Computed values

Task: estimate the HSE06 hybrid DFT result for orthorhombic B3 Cs1 H12 Rb2 in Imm2.
Answer: calculated Eg 6.86 eV